Simulation summary

At the r2SCAN with HSE06's shift level, amorphous As24Ge40Se36 (remark: a learned potential made the glass) shows a refractive index at a wavelength of 1550 nm of 3.672. According to r2SCAN with HSE06's shift, amorphous Ge23Sb18Se41Si18 (remark: a learned potential made the glass) has a refractive index at a wavelength of 1550 nm of 3.515. At the r2SCAN with HSE06's shift level, amorphous Ge21Sb10Se33Te36 (remark: a learned potential made the glass) shows a refractive index at a wavelength of 1550 nm of 3.519. At the r2SCAN with HSE06's shift level, amorphous Ge50S39Si11 (remark: a learned potential made the glass) shows a refractive index at a wavelength of 1550 nm of 3.367.